Calculated properties

Y10CdAg intermetallic (space group I4/mmm, tetragonal)
functional: HSEsol
density of states within about 0.4 eV of the Fermi level: 1.187 states/eV per atom

Se(111) slab (space group Pm-3m, cubic), t_film = 12.9 Å
functional: LDA
calculated band gap: 0.00 eV
experiment: bulk Se (grey selenium): band gap 1.8 eV (300 K)

CdAs2 (space group I4122), Pt substituting for Cd, 1 in 8
functional: DD-RSH-CAM
calculated widest gap near the Fermi level: 0.682 eV
calculated gap between filled and empty levels: 0.682 eV
experiment: undoped CdAs2 (tetragonal, I4122): band gap 1.0 eV

cesium potassium chloride CsK2Cl3 (space group Immm, orthorhombic)
functional: HSE06
lattice constant a: 4.622 Å
lattice constant b: 6.675 Å
lattice constant c: 14.01 Å
density: 2.439 g/cm³
mean distance to the nearest neighbour: 3.192 Å
shortest distance between two atoms: 3.133 Å